When Re2P on InAlAs2(001) is calculated with r2SCAN with HSE06 band edges (remark: this method failed its lab check), the n-type SBH is 0.49 eV and the p-type SBH is 0.87 eV.
When Cr (110)/1L-BiOI is calculated with r2SCAN+rVV10 with HSE06 band edges (remark: this method failed a lab check: a barrier's change between two contacts, against spectra), the n-type SBH is -0.703 eV.
When Tm in contact with InGaP2 (001) is calculated with r2SCAN with HSE06 band edges (remark: this method failed a lab check: a barrier's change between two contacts on one III–V crystal; this method failed a lab check: a barrier's change between two nitrides or other such compounds on Si or Ge; 4f levels left out), the n-type SBH is 0.47 eV and the p-type SBH is 1.27 eV.
When I4_1md NbAs (001)/I4_1/a AgTcO4 (001) is calculated with r2SCAN+rVV10 with HSE06 band edges (remark: this method failed a lab check: a barrier's change between two metals on one substrate), the n-type SBH is 0.11 eV.
We ran r2SCAN with HSE06 band edges on Yb3Ge5 on AlAs(001) (remark: this method failed a lab check: a barrier's change between two contacts on one III–V crystal; this method failed a lab check: a barrier's change between two nitrides or other such compounds on Si or Ge) and found that its n-type SBH is 0.48 eV.
When Cr on In2AsP(110) is calculated with r2SCAN with HSE06 band edges (remark: this method failed a lab check: a barrier's change between two contacts on one III–V crystal; this method failed a lab check: a barrier's change between two nitrides or other such compounds on Si or Ge), the n-type SBH is -0.15 eV and the p-type SBH is 0.90 eV.
We ran r2SCAN with hybrid band edges on amorphous TiN0.36O1.45 deposited on GaAs (remark: a learned potential made the glass; this method failed its lab check) and found that its conduction band offset (insulator relative to the semiconductor) is 0.446 eV.
We ran r2SCAN with HSE06 band edges on LaC2 in contact with InAlAs2 (001) (remark: this method failed its lab check) and found that its n-type SBH is 0.37 eV and its p-type SBH is 0.99 eV.
When P6_3/mmc Hf (0001)/I23 Bi12SiO20 (110) is calculated with r2SCAN+rVV10 with HSE06 band edges (remark: this method failed a lab check: a barrier's change between two metals on one substrate), the n-type SBH is 1.34 eV.
When NbAl3 in contact with Ga2AsSb (001) is calculated with r2SCAN with HSE06 band edges (remark: this method failed its lab check), the n-type SBH is 0.12 eV and the p-type SBH is 0.29 eV.
When monolayer phosphorene on 1T-TaSe2 is calculated with r2SCAN+rVV10 with HSE06 band edges (remark: this method failed a lab check: a barrier's change between two contacts, against spectra), the n-type SBH is 1.189 eV and the p-type SBH is 0.328 eV.
We ran r2SCAN+rVV10 with HSE06 band edges on Fddd TiSi2 (001)/Fm-3m PbF2 (111) (remark: this method failed a lab check: a barrier's change between two metals on one substrate) and found that its n-type SBH is 1.10 eV.
When Im-3m W(110) on I4mm Pb2ZrTiO6(110) [perovskite (100)] is calculated with r2SCAN+rVV10 with HSE06 band edges (remark: this method failed a lab check: a barrier's change between two metals on one substrate), the n-type SBH is 0.10 eV.
When Pd (100)/1L-BiOCl is calculated with r2SCAN+rVV10 with HSE06 band edges (remark: this method failed a lab check: a barrier's change between two contacts, against spectra), the n-type SBH is -0.079 eV.
We ran r2SCAN with hybrid band edges on amorphous Ti0.7Ca0.3O1.7 deposited on 4H-SiC (remark: a learned potential made the glass; this method failed a lab check: barrier for electrons) and found that its conduction band offset (insulator relative to the semiconductor) is -0.352 eV.
We ran r2SCAN+rVV10 with HSE06 band edges on the La (001)–LaScO3 (010) interface and found that its n-type SBH is 1.61 eV.
We ran r2SCAN+rVV10 with HSE06 band edges on Cmcm Fe3Al2Si4 (010)/Pm-3m CsPbF3 (100) (remark: this method failed a lab check: a barrier's change between two metals on one substrate) and found that its n-type SBH is 1.96 eV.
When Hf in contact with In2AsP (110) is calculated with r2SCAN with HSE06 band edges (remark: this method failed a lab check: a barrier's change between two contacts on one III–V crystal; this method failed a lab check: a barrier's change between two nitrides or other such compounds on Si or Ge), the n-type SBH is 0.03 eV.
When amorphous Si0.8Al0.2O1.38N0.35 on monolayer MoS2 is calculated with r2SCAN with hybrid band edges (remark: a learned potential made the glass; this method failed its lab check), the conduction band offset (insulator relative to the semiconductor) is 2.221 eV.
We ran r2SCAN+rVV10 with HSE06 band edges on Au(111) on LiGaO2(100) (β-NaFeO2 structure) and found that its n-type SBH is 1.67 eV.
When amorphous Ti0.7Si0.3O2 on 4H-SiC is calculated with r2SCAN with hybrid band edges (remark: a learned potential made the glass; this method failed a lab check: barrier for electrons), the conduction band offset (insulator relative to the semiconductor) is 0.347 eV.
We ran r2SCAN+rVV10 with HSE06 band edges on Pb (100)/1L-BiOCl (remark: this method failed a lab check: a barrier's change between two contacts, against spectra) and found that its n-type SBH is -0.414 eV.
When HfSi2 in contact with CdTe (001) is calculated with r2SCAN with HSE06 band edges (remark: this method failed a lab check: a barrier's change between two contacts on one III–V crystal; this method failed a lab check: a barrier's change between two nitrides or other such compounds on Si or Ge), the n-type SBH is 0.53 eV and the p-type SBH is 0.72 eV.
When amorphous Hf0.2Ti0.8O2 deposited on 1L-WSe2 is calculated with r2SCAN with hybrid band edges (remark: a learned potential made the glass; this method failed its lab check), the conduction band offset (insulator relative to the semiconductor) is -0.183 eV.
We ran r2SCAN with HSE06 band edges on ErAu2 in contact with β-Ga2O3 (-201) (remark: this method failed its lab check; 4f levels left out) and found that its n-type SBH is -0.16 eV and its p-type SBH is 4.35 eV.
We ran r2SCAN+rVV10 with HSE06 band edges on Bi (0001)/1L-Bi2Te3 (remark: this method failed a lab check: a barrier's change between two contacts, against spectra) and found that its n-type SBH is -0.904 eV and its p-type SBH is 1.342 eV.
We ran r2SCAN+rVV10 with HSE06 band edges on Au (110)/1L-PbI2 (remark: this method failed a lab check: a barrier's change between two contacts, against spectra) and found that its n-type SBH is 0.086 eV.
When P-3m1 Sb2Te (0001)/F-43m BAs (111)B is calculated with r2SCAN+rVV10 with HSE06 band edges (remark: this method failed a lab check: a barrier's change between two metals on one substrate), the n-type SBH is 1.43 eV and the p-type SBH is 0.32 eV.
When LaH2 in contact with 4H-SiC (0001) is calculated with r2SCAN with HSE06 band edges (remark: this method failed its lab check), the n-type SBH is 0.83 eV and the p-type SBH is 2.31 eV.
We ran r2SCAN+rVV10 with HSE06 band edges on W (111)/1L-Bi2Te3 (remark: this method failed a lab check: a barrier's change between two contacts, against spectra) and found that its n-type SBH is -0.888 eV and its p-type SBH is 1.325 eV.
When P6_3/mmc Os (0001)/R-3m GeSb2Te4 (0001) is calculated with r2SCAN+rVV10 with HSE06 band edges (remark: this method failed a lab check: a barrier's change between two metals on one substrate), the n-type SBH is -0.09 eV and the p-type SBH is 0.21 eV.
When Pm-3m ErMg (110)/C2/m BiSe2 (100) is calculated with r2SCAN+rVV10 with HSE06 band edges (remark: this method failed a lab check: a barrier's change between two metals on one substrate; 4f levels left out), the n-type SBH is 0.70 eV and the p-type SBH is 0.01 eV.